Q: What does HSE06 give for lead metastannate [R3c, No. 161]?
A: The elastic constant C44 is 68.28 GPa, the Hill-averaged Poisson ratio is 0.271, the isotropic aggregate VP is 4.958 km s⁻¹, the transverse acoustic velocity vT in polycrystalline form is 2.780 km s⁻¹ and the θD^el is 385.5 K.

Task: estimate the PBEsol result for Ca₃Sn [P6₃/m, No. 176].
Answer: density of states within about 0.2 eV of the Fermi energy 0.337 states/eV per atom, modulus of rigidity (Hill average) 19.16 GPa, VRH Young's modulus 46.50 GPa, elastic constant C11 41.69 GPa, elastic constant C12 11.59 GPa and elastic constant C13 19.68 GPa

Q: What does HSE06 give for a neutral Pt vacancy in Ba2Pt6GaGe [R-3m] (30-atom cell, from the pure elements) (remark: doubtful: it includes the strain energy of another functional's geometry)?
A: The defect formation enthalpy ΔHf is 1.16 eV.

Task: estimate the PBEsol result for Nb₁₂SeS₃ [Fm3̄, No. 202].
Answer: calculated E_gap 0.00 eV

Task: estimate the r2SCAN result for a neutral carbon vacancy (VC) (site 2 of 3) in HfZrCN [P3m1, No. 156] (36 atoms per supercell).
Answer: density of states within about 0.4 eV of the Fermi energy 0.241 states/eV per atom

Task: estimate the DSH result for a neutral Pd interstitial in KGdPdO3 [C2/m] (36-atom cell).
Answer: calculated largest Eg near the Fermi energy 2.197 eV, calculated E_LUMO − E_HOMO 2.197 eV, net spin magnetization integrated over the cell 42 μB and maximum local spin moment 6.988 μB

Task: estimate the HSE06 result for PtTa2Te6 [C2/m].
Answer: density of states within about 0.4 eV of the Fermi energy 0.191 states/eV per atom

Q: What does HSE06 give for neutral antisite magnesium on the ruthenium sublattice (MgRu) in Mg₂RuSn [P6₃/mmc, No. 194] (32 atoms per supercell) (remark: doubtful: the average over energy may be far from the value at the Fermi level itself, and can even change the other way)?
A: The density of states within about 0.4 eV of the Fermi energy is 0.452 states/eV per atom.

Task: estimate the N12-SX result for a (010) slab of CsHSe [P2₁/m, No. 11] (11.1-Å-thick slab).
Answer: valence band maximum below the vacuum level 4.77 eV

Q: What does PBEsol give for the (100) surface of Cs2AgBiCl6 [I4/m] (3.8 Å film)?
A: The electron affinity (EA) is 5.07 eV.

Q: What does PBEsol give for neutral antisite gold on the palladium sublattice (AuPd) in ZrRhPdAu [Pmmm, No. 47] (32 atoms per supercell) (remark: doubtful: the average over energy may be far from the value at the Fermi level itself, and can even change the other way)?
A: The density of states within about 0.4 eV of the Fermi energy is 0.601 states/eV per atom.

Q: What does r2SCAN give for oxygen replacing nitrogen (ON) (site 2 of 7) in YSc₅AlN₇ [Cm, No. 8] (1-in-14 replacement)?
A: The energy of substitution is -3.01 eV.